First-principles data

- SrLa2SnO6 (R3), R3 order with 40% unlike pairs: PBEsol (remark: doubtful: a label or description may not fit the structure that was computed) energy relative to the R3 ordering with 71% unlike pairs 7.101 meV atom⁻¹